Ga6Te4SeS in Cm, no. 8 by r²SCAN+D4 → E_f -0.50 eV atom⁻¹
(100) SrTe2 surface in I4/mcm, no. 140, 13.8-Å-thick slab by mBEEF → E_vac − E_CBM 3.75 eV
(10-10) FeCo3Ni8 surface in P-31m, no. 162, 7.4-Å-thick slab by HSE (remark: doubtful: the cells may be in different spin or electronic states, so their differences needn't come from the stated change) → net magnetization 1.36 μ_B/atom
MoCu4 in I4/mmm, (110) surface, 7.2 Å film by r²SCAN → work function φ 4.41 eV
In6P4AsSb in P3m1, no. 156, neutral antimony-on-indium antisite (Sb_In) (site 5 of 6), 36-atom supercell, elemental reference states by GGA-PBEsol → formation enthalpy 1.75 eV
Sr6GeN2 in C2/m, no. 12 by r²SCAN+SOC → density of electronic states g(E) within roughly 0.2 eV on either side of the Fermi level 0.515 states/eV per atom
SnPt3S4Se4 in P-3m1, no. 164, tellurium dopant on a sulfur site (Te_S) (site 1 of 2), 1 out of 16 by HSE06+D3(BJ) → calculated largest gap near E_F 0.849 eV, calculated HOMO-LUMO gap 0.849 eV
Ag2Cu2TeO6 in C2/m by r²SCAN (remark: not the ground state) → minimum interatomic distance 1.942 Å
MnRu2RhGa2 in C2/m, no. 12 by SevenNet-l3i5 (machine-learned potential) (remark: not the ground state) → atomic volume 13.8 Å³/atom
Fr3CuAg2Sb2 in C2/m, no. 12 by PET-MAD-S 1.6 (machine-learned potential) → incompressibility 19 GPa
AgCd2GaS4 in I-42m, no. 121 by HSE → cell parameter a 5.840 Å, unit cell dimension c 11.08 Å, theoretical density 4.662 g/cc, mean nearest-neighbour distance 2.391 Å, minimum interatomic distance 2.291 Å [experiment: AgCd2GaS4 (orthorhombic): density 4.726 g/cm³ (X-ray density from lattice parameters)]
Ta3Mo2Rh in P4/mmm, no. 123, iron dopant on a molybdenum site (Fe_Mo), 1 out of 8 by GGA-PBEsol → substitutional energy 0.27 eV
(100) SrScPt2Zn surface in I-4m2, no. 119, 10.4-Å-thick slab by HSE (remark: doubtful: it includes the strain energy of another functional's geometry) → E_surf 1.03 J/m²
La2AuGe in P2_1/m, no. 11, neutral gold-on-germanium antisite (Au_Ge), 32 atoms/cell by r²SCAN → average outward relaxation of the first-neighbor shell around the defect 0.018 Å, maximum atomic displacement in the host lattice 0.089 Å
V3SiC in Pnma, no. 62 by rev-vdW-DF2 (remark: doubtful: it includes the strain energy of another functional's geometry) → E_f -0.61 eV atom⁻¹
(10-11) Ta5Ni8 surface in R-3m, no. 166, 8.1-Å-thick slab by GGA-PBEsol → density of electronic states g(E) within roughly 0.2 eV on either side of the Fermi level 1.061 states/eV per atom
Ni5ZnAl2 in Cmmm by r²SCAN-L → density of electronic states g(E) within roughly 0.4 eV on either side of the Fermi level 0.454 states/eV per atom
(010) AgCd2GaSe4 surface in Cm, no. 8, 10.4-Å-thick slab by HSE03 → calculated electronic band gap 1.69 eV [experiment: bulk AgCd2GaSe4 (phase not stated): band gap 1.7 eV (293 K, approximate value)]
RhZn7 in Fm-3m, no. 225, neutral carbon interstitial (C_i), Zn-rich case, periodic cell with 32 atoms by optB86b-vdW (remark: doubtful: it includes the strain energy of another functional's geometry) → formation enthalpy 3.04 eV
Cs2NiCl5 in I4mm, no. 107 by HISS → maximum atom-resolved spin moment 1.058 Bohr magnetons
perovskite CsCdF3, mercury dopant on a cadmium site (Hg_Cd), 1 out of 7 by BEEF-vdW (remark: doubtful: it includes the strain energy of another functional's geometry) → substitutional energy 2.50 eV
Sc3Rh4Ga in R-3m, no. 166, neutral missing gallium atom (v_Ga), 32-atom supercell, elemental reference states by HSE (remark: doubtful: it includes the strain energy of another functional's geometry) → formation enthalpy 3.37 eV
Co5InAl4 in P4/mmm, (101) surface, 5.6 Å film by r²SCAN → density of electronic states g(E) within roughly 0.2 eV on either side of the Fermi level 0.426 states/eV per atom, spin polarisation in the vicinity of the Fermi level -5.28 %, maximum atom-resolved spin moment 1.786 Bohr magnetons
SrAu2SnSe2S2 in C2, no. 5 by GGA-PBEsol → E_f -0.66 eV atom⁻¹
Nb2MnPd in P4/mmm, (110) surface, 8.1 Å film by r²SCAN → work function φ 4.21 eV
(001) MgH2OCl2 surface in Pnma, no. 62, 5.6-Å-thick slab by r²SCAN → ionization potential (IP) 6.15 eV
Ir2Ni8Zn in C2/m, (100) surface, 12.2 Å film by BEEF-vdW (remark: doubtful) → work function φ 5.01 eV
B11 TiAu in P4/nmm, no. 129, copper dopant on a titanium site (Cu_Ti), 1 out of 16 by GGA-PBEsol → substitutional energy 1.64 eV
In2Bi3Sb in P-6m2, no. 187 by r²SCAN+rVV10 → density of electronic states g(E) within roughly 0.4 eV on either side of the Fermi level 0.513 states/eV per atom
In5GaP3As3 in Pm, Al substituting for In (site 2 of 5), 1 in 10 by SevenNet-l3i5 (machine-learned potential) → substitutional energy -0.72 eV
LaRhNiP2 in Cmme, Co substituting for Ni, 1 in 6 by GGA-PBEsol → substitutional energy -0.17 eV
NiCuAl2 in Fm-3m by GGA-PBEsol → incompressibility 155 GPa